| formula | symmetry | theory | remark | result |
|---|---|---|---|---|
| Ba2Au | R-3m | LAK | doubtful: it includes the strain energy of another functional's geometry | ΔHf -0.62 eV/atom |
| CsNaHgF₆ | P3m1, #156 | r2SCAN meta-GGA | doubtful: the average over energy may be far from the value at the Fermi level itself, and can even change the other way | N(E) within ~0.2 eV of EF 0.910 states/eV per atom |